Formula, Case, Functional, Remark, Hopping distance for the barrier crossing [Å], Maximum displacement of any glass atom between the initial and final states of the hop [Å], Single-hop migration barrier from the shallower site (coarser settings) [eV], E_TS − E(deeper site) for that single hop at coarser settings [eV]
GeS2 in the amorphous state, "one triplet O2 molecule, bottleneck geometry for a single cell: centre to nearest atom of the empty glass 2.62 Å, shortest guest–glass separation O···S 2.84 Å", r2SCAN+rVV10, "a learned potential made the glass; the search can miss sites where the gas takes an electron or reacts; the top is approximate, as no saddle converged", 8.3, 0.2, 0.35, 0.48
As2Se3 in the amorphous state, "one H2O molecule, bottleneck geometry for a single cell: centre to nearest atom of the empty glass 2.18 Å, shortest guest–glass separation H···Se 2.22 Å", r2SCAN+rVV10, a learned potential made the glass; a lower path may be missing, 5.6, 0.5, 0.54, 0.76